clean Ru(0001) surface, reaction Hf(NMe2)4 → Hf(NMe2)3* + NMe2* (Hf(NMe2)4 = tetrakis(dimethylamido)hafnium) at a full inhibitor layer of 1,2,4-triazole (bound by triazole → C2H3N3*; 3.8 per nm²), less one molecule per cell,, 1.57 nm² cell; r²SCAN+rVV10 (remark: the inhibitors move aside, over an unknown barrier); q$_{Bader}$ of the reacting Ru atom at the transition state 0.24 e; q$_{Bader}$ of the reacting Hf atom at the transition state 2.51 e; q$_{Bader}$ of the reacting N atom at the transition state -1.11 e